DFT results

At the HSE06 level, MgCdZn4O6 (magnesium cadmium zinc oxide) (P3, trigonal) (+3% equibiaxial strain in (0001), other strain components zero) shows a calculated electronic band gap of 2.4 eV.